crystal & symmetry & functional & remark & result \\
\hline
CsMoNaS4 & P2_1/m, #11 & r²SCAN+rVV10 & - & field gradient Vzz (Cs) 4.10 ×10²¹ V/m²; field gradient's asymmetry (Cs) 0.90; quadrupole coupling size (Cs) 0.340 MHz; highest NQR line (Cs) 0.067 MHz; field gradient Vzz (Na) 0.52 ×10²¹ V/m²; field gradient's asymmetry (Na) 0.67 \\
FeMn2NSn & P4/mmm, #123 & r²SCAN & - & interband ε2 (0.5 eV) 38; interband ε2 (0.75 eV) 31; interband ε2 (1 eV) 31; interband ε2 (1.25 eV) 29; interband ε2 (1.5 eV) 25; interband ε2 (2 eV) 18 \\
GaSe2Te & P1, #1 & r²SCAN+rVV10 & - & energy of formation -0.34 eV/atom \\
Au3Ca2Ge2 & C2/m, #12 & r²SCAN & - & energy of formation -0.58 eV/atom \\
KLaSe2 & R-3m, #166 & r²SCAN+rVV10 shifted to the HSE06 gap & - & onset of direct absorption at 1 per μm 3.41 eV; theoretical onset above band gap 0.42 eV; onset of direct absorption at 10 per μm 3.51 eV; direct absorption at 589 nm 0.00 per μm; efficiency of an ideal solar cell 0.5 μm thick by direct absorption 1.4 % \\
Ta3SiN & Cmcm & r²SCAN & metallic, and in good metals electrons carry most of the heat & bulk over shear modulus 2.01; longitudinal sound speed 5.61 km/s; transverse sound speed 3.07 km/s; mean sound speed 3.42 km/s; Debye temperature 424 K; minimum lattice thermal conductivity 1.1 W/(m K) \\
ordered Ta0.5Nb0.5Mn2 & F-43m, #216 & r²SCAN & - & states at Fermi level with spin-orbit coupling 0.90 per eV per atom; cohesive energy with spin-orbit coupling 4.49 eV/atom \\
P2Pd5Sr2 & P4/mmm, #123 & r²SCAN & - & permittivity at 633 nm (ε1) -0.08; permittivity at 633 nm (ε2) 17 \\
Rh5Ti6Zn & C2/m, #12 & r²SCAN & - & field gradient Vzz (Zn) -0.97 ×10²¹ V/m²; field gradient's asymmetry (Zn) 0.62; quadrupole coupling size (Zn) 2.85 MHz; highest NQR line (Zn) 0.802 MHz \\
Cs3NpSc3Se8 & R-3m, #166 & HSE06 & - & theoretical least direct gap 2.33 eV \\
MgTiNi14 & P4/mmm & r²SCAN & - & electrons per atom (filled shells, Ti 3d) 3.0; band centre from the Fermi level (filled shells, Ti 3d) -2.73 eV; electrons per atom (filled shells, Ni 3d) 8.8; band centre from the Fermi level (filled shells, Ni 3d) -2.23 eV \\
BTaW & Cmcm, #63 & r²SCAN & - & volume 12.8 Å³/atom \\